Within PBEsol, trigonal MgZn3O4 (P3m1) (+0.5% biaxial strain in the (11-20) plane) is found to have a lattice parameter a of 3.259 Å, a lattice constant c of 10.42 Å, a volumetric mass density of 4.956 g/cm^3, a mean NN distance of 1.976 Å, a shortest Mg–neighbor distance in the first coordination shell of 1.964 Å and a first-shell Mg bond distance (max.) of 1.988 Å.